Computed values

O8TcTi3 (space group C222) by r²SCAN → magnetic moment per atom 0.0 μ_B/atom
MnNi2 (space group Immm) by r2SCAN+rVV10 → magnetic moment per atom 0.0 μ_B/atom
InTi4N5 (space group C2) by r²SCAN → magnetic moment per atom 0.0 μ_B/atom
NbO5Sc2 (space group C2/m) by r²SCAN → magnetic moment per atom 0.1 μ_B/atom